{"compound": "Cs2MoOF5", "space_group": "I4mm", "method": "PET-OMat-S (machine-learned potential)", "elastic tensor component C44 [GPa]": 4.01, "isotropic Poisson ratio (VRH)": 0.344, "longitudinal acoustic velocity (polycrystalline average) [km/s]": 2.171, "isotropic aggregate VS [km/s]": 1.058, "Debye temperature (elastic) [K]": 124.6}
{"compound": "Sc₃Ni₈In", "space_group": "P3m1, no. 156", "method": "MACE-MPA-0 (machine-learned potential)", "elastic tensor component C44 [GPa]": 45.26, "isotropic Poisson ratio (VRH)": 0.312}
{"compound": "AgInSn", "space_group": "R3m, no. 160", "method": "DFT-PBEsol", "elastic tensor component C44 [GPa]": 3.31}
{"compound": "ScIr₂Co", "space_group": "C2/m, no. 12", "method": "PET-OMat-S (machine-learned potential)", "elastic tensor component C44 [GPa]": 126.6, "isotropic Poisson ratio (VRH)": 0.314, "longitudinal acoustic velocity (polycrystalline average) [km/s]": 4.867, "isotropic aggregate VS [km/s]": 2.536, "Debye temperature (elastic) [K]": 346.8}
{"compound": "Ir₂In₃", "space_group": "P3̄m1, no. 164", "method": "MACE-MPA-0 (machine-learned potential)", "elastic tensor component C44 [GPa]": 48.01, "isotropic Poisson ratio (VRH)": 0.325, "longitudinal acoustic velocity (polycrystalline average) [km/s]": 3.879, "isotropic aggregate VS [km/s]": 1.977, "Debye temperature (elastic) [K]": 242.8}
{"compound": "CsKPdH₂", "space_group": "I4mm, no. 107", "method": "MACE-MPA-0 (machine-learned potential)", "elastic tensor component C44 [GPa]": 1.70, "isotropic Poisson ratio (VRH)": 0.352, "longitudinal acoustic velocity (polycrystalline average) [km/s]": 2.371, "isotropic aggregate VS [km/s]": 1.133, "Debye temperature (elastic) [K]": 128.7}
{"compound": "Ag₆TeO₆ (silver orthotellurate)", "space_group": "R3̄, no. 148", "method": "DFT-PBEsol", "elastic tensor component C44 [GPa]": 24.02, "isotropic Poisson ratio (VRH)": 0.386, "longitudinal acoustic velocity (polycrystalline average) [km/s]": 3.398, "isotropic aggregate VS [km/s]": 1.463, "Debye temperature (elastic) [K]": 203.8}
{"compound": "Ta₄ZnGaC₂", "space_group": "P6̄m2, no. 187", "method": "SevenNet-l3i5 (machine-learned potential)", "elastic tensor component C44 [GPa]": 100.1, "isotropic Poisson ratio (VRH)": 0.316, "longitudinal acoustic velocity (polycrystalline average) [km/s]": 4.849, "isotropic aggregate VS [km/s]": 2.515, "Debye temperature (elastic) [K]": 344.9}